Calculated properties

trigonal Ca2In2S5 [P-3m1], +0.8% biaxial strain in the (0001) plane by HSE06+D3 -> volume 25.5 Å3/atom
orthorhombic magnesium germanium arsenide [Pna21] by PET-OMat-S (machine-learned potential) -> volume 25.6 Å3/atom